DFT results

Compound & Case & Theory & Remark & Result \\
\hline
β-Si$_3$N$_4$(0001) with mixed OH/NH termination (6.0 and 6.0 groups per nm², respectively) & reaction O-H* + Ru(tmm)(CO)3 → O-Ru(CO)3(tmm·H)* (Ru(tmm)(CO)3 = tricarbonyl(trimethylenemethane)ruthenium) at a full inhibitor layer of (dimethylamino)trimethylsilane (bound by SiMe3(NMe2) + H* → SiC3H9* + C2H7N; 2.0 per nm²), lateral cell area 1.50 nm², under 10 Pa of gas & transition-state theory on optB88-vdW//r2SCAN+rVV10 & not checked against measurements; no saddle was found; the product can fall back, so it assumes a further step that takes 1 s; the products lie above the transition state; the slab has a lower form; with estimated vibrations & log10 of the net rate per site in s⁻¹, ignoring competing reactions (150 °C) -33.8; log10 of the net rate per site in s⁻¹, ignoring competing reactions (250 °C) -30.0; log10 of the net rate per site in s⁻¹, ignoring competing reactions (350 °C) -27.5 \\
a-SiO$_2$ with a surface OH coverage of 4.1 per nm² & reaction Ru(tmm)(CO)3 → Ru(tmm)(CO)2* + CO (Ru(tmm)(CO)3 = tricarbonyl(trimethylenemethane)ruthenium) at a full inhibitor layer of butyltrihydroxysilane (bound by Si(nBu)(OH)3 + H* → SiC4H11O2* + H2O; 2.8 per nm²), lateral cell area 1.45 nm², under 10 Pa of gas & transition-state theory on HSE06-D3(BJ)//r2SCAN+rVV10 & not checked against measurements; from a constrained structure, not a true saddle; one patch of a glass that a learned potential made; the final products' energy is unknown; the slab has a lower form; with estimated vibrations & log10 of the net rate per site in s⁻¹, ignoring competing reactions (150 °C) -35.1; log10 of the net rate per site in s⁻¹, ignoring competing reactions (250 °C) -28.7; log10 of the net rate per site in s⁻¹, ignoring competing reactions (350 °C) -24.4 \\
clean (100) surface of TiN & reaction Ru(chd)(CO)3 → C9H7O3Ru* + H* (by C-H scission, on the surface's metal atoms; Ru(chd)(CO)3 = tricarbonyl(1,3-cyclohexadiene)ruthenium) at a full inhibitor layer of acetic acid (bound by AcOH → C2H3O2* + ½ H2; 5.6 per nm²), lateral cell area 1.78 nm², under 10 Pa of gas & transition-state theory on r2SCAN+rVV10 & not checked against measurements; from a constrained structure, not a true saddle; its electronic state is in doubt; the final products' energy is unknown; with estimated vibrations & log10 of the net rate per site in s⁻¹, ignoring competing reactions (150 °C) -42.2; log10 of the net rate per site in s⁻¹, ignoring competing reactions (250 °C) -34.5; log10 of the net rate per site in s⁻¹, ignoring competing reactions (350 °C) -29.2 \\
a-HfO$_2$ with a surface OH coverage of 6.7 per nm² & reaction [C2H5O]* + Hf(NMe2)4 → NMe2* + [C2H5O]Hf(NMe2)3 (Hf(NMe2)4 = tetrakis(dimethylamido)hafnium) at a full inhibitor layer of ethanol (bound by EtOH + OH* → C2H5O* + H2O; 5.9 per nm²), lateral cell area 1.19 nm², under 10 Pa of gas & transition-state theory on ωB97M-V//r2SCAN+rVV10 & not checked against measurements; from a constrained structure, not a true saddle; one patch of a glass that a learned potential made; with estimated vibrations & log10 of the net rate per site in s⁻¹, ignoring competing reactions (150 °C) -26.1; log10 of the net rate per site in s⁻¹, ignoring competing reactions (250 °C) -22.6; log10 of the net rate per site in s⁻¹, ignoring competing reactions (350 °C) -20.2 \\
a-InGaZnO$_4$ with a surface OH coverage of 6.9 per nm² & reaction O-H* + Ru(EtCp)2 → O-Ru(EtCp)* + EtCpH (Ru(EtCp)2 = bis(ethylcyclopentadienyl)ruthenium) at a full inhibitor layer of butanethiol (bound by BuSH + OH* → C4H9S* + H2O; 5.2 per nm²), lateral cell area 1.16 nm², under 10 Pa of gas & transition-state theory on rev-vdW-DF2//r2SCAN+rVV10 & not checked against measurements; from a constrained structure, not a true saddle; one patch of a glass that a learned potential made; the final products' energy is unknown; the slab has a lower form; with estimated vibrations & log10 of the net rate per site in s⁻¹, ignoring competing reactions (150 °C) -65.4; log10 of the net rate per site in s⁻¹, ignoring competing reactions (250 °C) -53.2; log10 of the net rate per site in s⁻¹, ignoring competing reactions (350 °C) -44.9 \\
clean (0001) facet of Ru & reaction [C2H5O]* + Hf(NEtMe)4 → NEtMe* + [C2H5O]Hf(NEtMe)3 (Hf(NEtMe)4 = tetrakis(ethylmethylamido)hafnium) at a full inhibitor layer of ethanol (bound by EtOH → C2H5O* + ½ H2; 5.7 per nm²), lateral cell area 1.57 nm², under 10 Pa of gas & transition-state theory on optB88-vdW//r2SCAN+rVV10 & not checked against measurements; an unconfirmed saddle; the separated products may be too high; with estimated vibrations & log10 of the net rate per site in s⁻¹, ignoring competing reactions (150 °C) -22.0; log10 of the net rate per site in s⁻¹, ignoring competing reactions (250 °C) -19.1; log10 of the net rate per site in s⁻¹, ignoring competing reactions (350 °C) -17.1 \\
clean (111) facet of Cu & reaction [C4H9S]* + Hf(NMe2)4 → NMe2* + [C4H9S]Hf(NMe2)3 (Hf(NMe2)4 = tetrakis(dimethylamido)hafnium) at a full inhibitor layer of butanethiol (bound by BuSH → C4H9S* + ½ H2; 6.1 per nm²), less one molecule per cell,, lateral cell area 1.48 nm², under 10 Pa of gas & transition-state theory on rev-vdW-DF2//r2SCAN+rVV10 & not checked against measurements; a surface atom is drawn up, over an unknown barrier; an inhibitor lifts off the surface, over an unknown barrier; from a constrained structure, not a true saddle; the final products' energy is unknown; with estimated vibrations & log10 of the net rate per site in s⁻¹, ignoring competing reactions (150 °C) -38.7; log10 of the net rate per site in s⁻¹, ignoring competing reactions (250 °C) -32.4; log10 of the net rate per site in s⁻¹, ignoring competing reactions (350 °C) -28.0 \\
amorphous Al2O3 with 7.2 OH per nm² & reaction O-H* + Mo(NtBu)2(NMe2)2 → O-Mo(NtBu)(NHtBu)(NMe2)2* (Mo(NtBu)2(NMe2)2 = bis(tert-butylimido)bis(dimethylamido)molybdenum), 2.22 nm² cell, gas at 10 Pa & transition-state theory on rev-vdW-DF2//r2SCAN+rVV10 & this method missed its lab check on sticking probabilities; a lower path may exist; a proton moves first, over the path's highest saddle; includes a surface proton's move; one patch of a glass that a learned potential made; the product can fall back, so it assumes a further step that takes 1 s; the product is barely a minimum; the slab has a lower form & log10 of the net rate per site in s⁻¹, ignoring competing reactions (150 °C) -5.3; log10 of the net rate per site in s⁻¹, ignoring competing reactions (250 °C) -8.2; log10 of the net rate per site in s⁻¹, ignoring competing reactions (350 °C) -10.2; log10 of the net rate per site in s⁻¹, ignoring competing reactions (450 °C) -11.6 \\
amorphous WO3 with 4.1 OH per nm² (a model of tungsten's native oxide) & reaction OH* + aniline → NHPh* + H2O, 1.46 nm² cell, gas at 10 Pa & transition-state theory on optB88-vdW//r2SCAN+rVV10 & r2SCAN+rVV10 missed its lab check on sticking probabilities; an upper limit; from a constrained structure, not a true saddle; one patch of a glass that a learned potential made; with estimated vibrations & log10 of the net rate per site in s⁻¹, ignoring competing reactions (150 °C) -9.0; log10 of the net rate per site in s⁻¹, ignoring competing reactions (250 °C) -7.3; log10 of the net rate per site in s⁻¹, ignoring competing reactions (350 °C) -6.2; log10 of the net rate per site in s⁻¹, ignoring competing reactions (450 °C) -5.4 \\
clean (110) facet of Mo & reaction RuCp2 → C10H9Ru* + H* (by C-H scission; RuCp2 = bis(cyclopentadienyl)ruthenium), lateral cell area 1.12 nm², under 10 Pa of gas & transition-state theory on optB88-vdW//r2SCAN+rVV10 & r2SCAN+rVV10 missed its lab check on sticking probabilities; assumes that the H is carried off; crowded by its periodic images; the adsorbed molecule has a nearly broken bond & log10 of the net rate per site in s⁻¹, ignoring competing reactions (150 °C) 3.9; log10 of the net rate per site in s⁻¹, ignoring competing reactions (250 °C) 4.2; log10 of the net rate per site in s⁻¹, ignoring competing reactions (350 °C) 4.1; log10 of the net rate per site in s⁻¹, ignoring competing reactions (450 °C) 4.1 \\
amorphous TiO2 with 4.1 OH per nm² & reaction OH* + BuPO3H2 → O2P(OH)Bu* + H2O (BuPO3H2 = butylphosphonic acid), 1.46 nm² cell, gas at 10 Pa & transition-state theory on ωB97M-V//r2SCAN+rVV10 & r2SCAN+rVV10 missed its lab check on sticking probabilities; an upper limit; no saddle was found; one patch of a glass that a learned potential made; other bonds change too; the path is probably at a poor site; with estimated vibrations & log10 of the net rate per site in s⁻¹, ignoring competing reactions (150 °C) 4.3; log10 of the net rate per site in s⁻¹, ignoring competing reactions (250 °C) 4.3; log10 of the net rate per site in s⁻¹, ignoring competing reactions (350 °C) 4.3; log10 of the net rate per site in s⁻¹, ignoring competing reactions (450 °C) 4.2 \\
a-Ta$_2$O$_5$ with a surface OH coverage of 4.7 per nm² & reaction AcOH* → AcOH at a full inhibitor layer of acetic acid (bound by AcOH + OH* → C2H3O2* + H2O; 3.9 per nm²), in-plane cell area 1.27 nm² & transition-state theory on HSE06-D3(BJ)//r2SCAN+rVV10 & r2SCAN+rVV10 missed its lab check on layers' densities and losses; an unconfirmed saddle; one patch of a glass that a learned potential made; the loss may only thin the layer; the saddle may be that of another motion; the slab has a lower form; with estimated vibrations & log10 of the net rate per site in s⁻¹, ignoring competing reactions (150 °C) 1.8; log10 of the net rate per site in s⁻¹, ignoring competing reactions (250 °C) 4.0; log10 of the net rate per site in s⁻¹, ignoring competing reactions (350 °C) 5.5; log10 of the net rate per site in s⁻¹, ignoring competing reactions (450 °C) 6.6 \\
hydroxylated monoclinic ZrO2(-111), with 4.5 bridging OH per nm² & reaction O-H* + Ru(tmm)(CO)3 → O-Ru(CO)3(tmm·H)* (Ru(tmm)(CO)3 = tricarbonyl(trimethylenemethane)ruthenium) at a full inhibitor layer of butylphosphonic acid (bound by BuPO3H2 + OH* → PC4H10O3* + H2O; 4.5 per nm²), 1.33 nm² cell, gas at 10 Pa & transition-state theory on rev-vdW-DF2//r2SCAN+rVV10 & not checked against measurements; a structure isn't fully relaxed; from a constrained structure, not a true saddle; other bonds change too; the final products' energy is unknown; the reference layer relaxed to a lower form; with estimated vibrations & log10 of the net rate per site in s⁻¹, ignoring competing reactions (150 °C) -83.0; log10 of the net rate per site in s⁻¹, ignoring competing reactions (250 °C) -67.2; log10 of the net rate per site in s⁻¹, ignoring competing reactions (350 °C) -56.5 \\